{"compound": "SrPtSnSi2", "space_group": "I4mm", "system": "119Sn Mössbauer spectrum", "method": "r2SCAN meta-GGA", "isomer shift against CaSnO3 or SnO2 (Sn) [mm/s]": 1.92, "quadrupole splitting (Sn) [mm/s]": 0.73, "field gradient Vzz (Sn) [×10²¹ V/m²]": -8.76, "field gradient's asymmetry (Sn)": 0.00}
{"compound": "SnRbSe2S", "space_group": "P-1", "system": "119Sn nuclear gamma resonance (NGR) spectrum", "method": "r2SCAN+rVV10", "isomer shift against CaSnO3 or SnO2 (Sn) [mm/s]": 1.38, "quadrupole splitting (Sn) [mm/s]": 0.55, "field gradient Vzz (Sn) [×10²¹ V/m²]": -6.09, "field gradient's asymmetry (Sn)": 0.73}
{"compound": "SnRuZr", "space_group": "P4/nmm", "system": "119Sn nuclear gamma resonance (NGR) spectrum", "method": "r2SCAN meta-GGA", "isomer shift against CaSnO3 or SnO2 (Sn) [mm/s]": 1.67, "quadrupole splitting (Sn) [mm/s]": 0.37, "field gradient Vzz (Sn) [×10²¹ V/m²]": -4.48, "field gradient's asymmetry (Sn)": 0.00}
{"compound": "CaCoSnO4", "space_group": "Imma", "system": "119Sn Mössbauer spectrum", "method": "r2SCAN meta-GGA", "isomer shift against CaSnO3 or SnO2 (Sn) [mm/s]": 0.29, "quadrupole splitting (Sn) [mm/s]": 0.90, "field gradient Vzz (Sn) [×10²¹ V/m²]": -9.84, "field gradient's asymmetry (Sn)": 0.79}
{"compound": "SnRh2LaP", "space_group": "P4/nmm", "system": "119Sn nuclear gamma resonance (NGR) spectrum", "method": "r2SCAN meta-GGA", "isomer shift against CaSnO3 or SnO2 (Sn) [mm/s]": 1.72, "quadrupole splitting (Sn) [mm/s]": 0.18, "field gradient Vzz (Sn) [×10²¹ V/m²]": -2.17, "field gradient's asymmetry (Sn)": 0.00}
{"compound": "Sn4InS5", "space_group": "I4/m", "system": "119Sn nuclear gamma resonance (NGR) spectrum", "method": "r2SCAN meta-GGA", "isomer shift against CaSnO3 or SnO2 (Sn) [mm/s]": 3.80, "quadrupole splitting (Sn) [mm/s]": 0.20, "field gradient Vzz (Sn) [×10²¹ V/m²]": -2.15, "field gradient's asymmetry (Sn)": 0.85}
{"compound": "Sn3PO4F3", "space_group": "R3", "system": "119Sn nuclear gamma resonance (NGR) spectrum", "method": "r2SCAN meta-GGA", "isomer shift against CaSnO3 or SnO2 (Sn) [mm/s]": 3.39, "quadrupole splitting (Sn) [mm/s]": 2.12, "field gradient Vzz (Sn) [×10²¹ V/m²]": -25.2, "field gradient's asymmetry (Sn)": 0.33}
{"compound": "Sc2ZrSnC", "space_group": "P4/mmm", "system": "119Sn Mössbauer spectrum", "method": "r2SCAN meta-GGA", "isomer shift against CaSnO3 or SnO2 (Sn) [mm/s]": 1.57, "quadrupole splitting (Sn) [mm/s]": -0.02, "field gradient Vzz (Sn) [×10²¹ V/m²]": 0.28, "field gradient's asymmetry (Sn)": 0.00}